DFT results

compound, space group, system, method, remark, result
MgO, Fm-3m, "N on O's site, net spin 1 μB at charge +2 and 2 μB at charge +1", r²SCAN, one charge is never the lowest (negative U); a lower electronic state was found; one vibration describes it poorly; one charge would lose its carrier to a band; from an extrapolated curve; such values missed their lab check, Huang–Rhys factor S for relaxation in charge state +2 from the geometry of charge state +1 27
wurtzite AlN, -, "Al-on-N antisite, net spin 0 μB at charge +4 and 1 μB at charge +3", r²SCAN, the same atoms are lower as another defect; one charge is never the lowest (negative U); an unsure charge correction; one vibration describes it poorly; such values missed their lab check, Huang–Rhys factor S for relaxation in charge state +4 from the geometry of charge state +3 41; effective harmonic phonon energy of the q = +4 potential energy curve in the +4/+3 configuration coordinate diagram 31 meV; Huang–Rhys factor S for relaxation in charge state +3 from the geometry of charge state +4 42; effective harmonic phonon energy of the q = +3 potential energy curve in the +4/+3 configuration coordinate diagram 23 meV; full width at half maximum of the emission band at 0 K for electron capture at charge +4 0.42 eV
o-HfO2, No. 29, "O self-interstitial, net spin 0 μB at charge +2 and 1 μB at charge +1, in a metastable form at charge +2", HISS, a lower electronic state was found; one charge is never the lowest (negative U); one vibration describes it poorly; such values missed their lab check, Huang–Rhys factor S for relaxation in charge state +2 from the geometry of charge state +1 35; effective harmonic phonon energy of the q = +2 potential energy curve in the +2/+1 configuration coordinate diagram 61 meV; Huang–Rhys factor S for relaxation in charge state +1 from the geometry of charge state +2 170; effective harmonic phonon energy of the q = +1 potential energy curve in the +2/+1 configuration coordinate diagram 28 meV
α-Al2O3, -, "H interstitial paired with a Zn-on-Al substitution, net spin 0 μB at charge 0 and 1 μB at charge -1, in a metastable form at charge -1", r²SCAN, one charge is never the lowest (negative U); one vibration describes it poorly; from an extrapolated curve; such values missed their lab check, Huang–Rhys factor S for relaxation in charge state -1 from the geometry of charge state 0 64
monoclinic Ga2O3, -, "Ga vacancy paired with a N-on-O substitution, on the Ga site with 4 O neighbours at a mean 1.84 Å and the O site with 3 Ga neighbours at a mean 1.87 Å, net spin 0 μB at charge -2 and 1 μB at charge -3", HSE, one charge is never the lowest (negative U); a lower electronic state was found; the pair isn't bound at some charges; one vibration describes it poorly; such values missed their lab check, Huang–Rhys factor S for relaxation in charge state -2 from the geometry of charge state -3 34; effective harmonic phonon energy of the q = -2 potential energy curve in the -2/-3 configuration coordinate diagram 63 meV; effective harmonic phonon energy of the q = -3 potential energy curve in the -2/-3 configuration coordinate diagram 32 meV
zincblende ZnSe, -, "H interstitial, net spin 0 μB at charge +1 and 1 μB at charge 0", HSE, a lower electronic state was found; one charge is never the lowest (negative U); one vibration describes it poorly; such values missed their lab check, Huang–Rhys factor S for relaxation in charge state +1 from the geometry of charge state 0 120; effective harmonic phonon energy of the q = +1 potential energy curve in the +1/0 configuration coordinate diagram 23 meV; effective harmonic phonon energy of the q = 0 potential energy curve in the +1/0 configuration coordinate diagram 24 meV
4H-SiC, P63mc, "vacancy of C next to interstitial H, on the hexagonal site of C, net spin 0 μB at charge +3 and 1 μB at charge +2, in a metastable form at charge +3", HISS, one charge is never the lowest (negative U); one vibration describes it poorly; such values missed their lab check, Huang–Rhys factor S for relaxation in charge state +3 from the geometry of charge state +2 11; effective harmonic phonon energy of the q = +3 potential energy curve in the +3/+2 configuration coordinate diagram 62 meV; Huang–Rhys factor S for relaxation in charge state +2 from the geometry of charge state +3 6.2; effective harmonic phonon energy of the q = +2 potential energy curve in the +3/+2 configuration coordinate diagram 130 meV
m-ZrO2, -, "Tc-on-Zr substitution, net spin 1 μB at charge -2 and 2 μB at charge -3", HSE, the spin is unsure; a lower electronic state was found; one charge is never the lowest (negative U); one vibration describes it poorly; from an extrapolated curve; such values missed their lab check, Huang–Rhys factor S for relaxation in charge state -3 from the geometry of charge state -2 80
zincblende GaAs, -, "As vacancy paired with an O-on-As substitution, net spin 1 μB at charge -1 and 0 μB at charge -2, in a metastable form at charge -1", r²SCAN, one charge is never the lowest (negative U); the same atoms are lower as another defect; one vibration describes it poorly; such values missed their lab check, Huang–Rhys factor S for relaxation in charge state -1 from the geometry of charge state -2 40; effective harmonic phonon energy of the q = -1 potential energy curve in the -1/-2 configuration coordinate diagram 7 meV; Huang–Rhys factor S for relaxation in charge state -2 from the geometry of charge state -1 37; effective harmonic phonon energy of the q = -2 potential energy curve in the -1/-2 configuration coordinate diagram 13 meV; emission linewidth at 0 K for hole capture by the -2 charge state 0.11 eV
hexagonal La2O3, No. 164, "Ge-on-La substitution, net spin 1 μB at charge 0 and 0 μB at charge -1, in a metastable form at charge -1", HISS, one charge is never the lowest (negative U); one vibration describes it poorly; such values missed their lab check, Huang–Rhys factor S for relaxation in charge state 0 from the geometry of charge state -1 47; effective harmonic phonon energy of the q = 0 potential energy curve in the 0/-1 configuration coordinate diagram 37 meV; Huang–Rhys factor S for relaxation in charge state -1 from the geometry of charge state 0 76; effective harmonic phonon energy of the q = -1 potential energy curve in the 0/-1 configuration coordinate diagram 23 meV
β-Si3N4, P63/m, "Al on Si's site next to interstitial H, net spin 0 μB at charge 0 and 1 μB at charge -1, in a metastable form at charge 0", HISS, a lower electronic state was found; one charge is never the lowest (negative U); one vibration describes it poorly; such values missed their lab check, Huang–Rhys factor S for relaxation in charge state 0 from the geometry of charge state -1 16; effective harmonic phonon energy of the q = 0 potential energy curve in the 0/-1 configuration coordinate diagram 347 meV; effective harmonic phonon energy of the q = -1 potential energy curve in the 0/-1 configuration coordinate diagram 64 meV
wurtzite GaN, P63mc, "Be on Ga's site next to Mg on Ga's site, net spin 0 μB at charge 0 and 1 μB at charge -1", r²SCAN, one charge is never the lowest (negative U); the spin is unsure; one vibration describes it poorly; one charge would lose its carrier to a band; from an extrapolated curve; such values missed their lab check, Huang–Rhys factor S for relaxation in charge state 0 from the geometry of charge state -1 3.5; Huang–Rhys factor S for relaxation in charge state -1 from the geometry of charge state 0 64
HfSiO4, I41/amd, "F on O's site, net spin 0 μB at charge +1 and 1 μB at charge 0", DD-r2SCAN, one charge is never the lowest (negative U); one vibration describes it poorly; such values missed their lab check, Huang–Rhys factor S for relaxation in charge state +1 from the geometry of charge state 0 54; effective harmonic phonon energy of the q = +1 potential energy curve in the +1/0 configuration coordinate diagram 63 meV; Huang–Rhys factor S for relaxation in charge state 0 from the geometry of charge state +1 25; effective harmonic phonon energy of the q = 0 potential energy curve in the +1/0 configuration coordinate diagram 42 meV; emission linewidth at 0 K for hole capture by the 0 charge state 0.66 eV
CaF2, Fm-3m, "interstitial H, net spin 0 μB at charge +1 and 1 μB at charge 0", HSE, one charge is never the lowest (negative U); one vibration describes it poorly; from an extrapolated curve; such values missed their lab check, Huang–Rhys factor S for relaxation in charge state 0 from the geometry of charge state +1 150
ordered Hf0.5Zr0.5O2, No. 7, "H interstitial paired with a F-on-O substitution, on the O site with 1 Hf + 2 Zr neighbours at a mean 2.11 Å, net spin 1 μB at charge -1 and 0 μB at charge -2", r²SCAN, one charge is never the lowest (negative U); one vibration describes it poorly; such values missed their lab check, Huang–Rhys factor S for relaxation in charge state -1 from the geometry of charge state -2 34; effective harmonic phonon energy of the q = -1 potential energy curve in the -1/-2 configuration coordinate diagram 30 meV; effective harmonic phonon energy of the q = -2 potential energy curve in the -1/-2 configuration coordinate diagram 29 meV
anatase TiO2, I41/amd, "N on O's site, net spin 1 μB at charge +4 and 2 μB at charge +3, in a metastable form at charge +4", HSE, it has rearranged away from the named sites; one charge is never the lowest (negative U); one vibration describes it poorly; from an extrapolated curve; such values missed their lab check, Huang–Rhys factor S for relaxation in charge state +3 from the geometry of charge state +4 100